| crystal | space group | method | resistivity from phonons at 300 K (in the basal plane) [μΩ cm] | resistivity from phonons at 300 K (along c) [μΩ cm] | electron-phonon coupling constant λ | electrons' mean free path at 300 K [nm] |
|---|---|---|---|---|---|---|
| TiZrN$_{2}$ | #164 | r2SCAN meta-GGA | 41.37 | 12.46 | 0.483 | 6.099 |